When the (111) surface of C54 TiGe2 (Fddd) is calculated with r²SCAN, the work function is 4.4 eV. We ran r²SCAN on the (110) surface of hollandite KCr4O8 and found that its work function is 4.1 eV.